Simulation summary

(0001)-oriented Ni2In3 surface [P-3m1, #164], 16.1 Å thick film; DFT (PBEsol); density of states within about 0.2 eV of the Fermi level: 0.401 states/eV per atom